{"formula": "β-silicon nitride", "sg": "P6₃/m, No. 176", "case": "complex formed by magnesium substituting for silicon and titanium substituting for silicon, in the q = -2 charge state", "xc": "r²SCAN", "Bader charge on a single N atom at 1.0 Å from the defect centre [e]": -1.87, "Bader charge on a single N atom at 2.2 Å from the defect centre [e]": -2.12, "Bader charge on a single N atom at 2.4 Å from the defect centre [e]": -2.29, "Bader charge on a single Si atom at 2.6 Å from the defect centre [e]": 3.09, "Bader charge on a single Si atom at 2.7 Å from the defect centre [e]": 3.08, "Bader charge on a single N atom at 2.7 Å from the defect centre [e]": -2.08}
{"formula": "2H-aluminum nitride", "case": "complex formed by scandium substituting for aluminum and silicon substituting for aluminum, charge -1, atom: N with 1 Si at 1.78 Å, 2 Al at 1.84 to 1.85 Å and 1 Sc at 2.14 Å, 1.8 Å from the defect", "xc": "r²SCAN", "ground-state partial charge on nitrogen from Bader analysis [e]": -2.28, "defect-induced change in the Bader charge on nitrogen [e]": 0.12}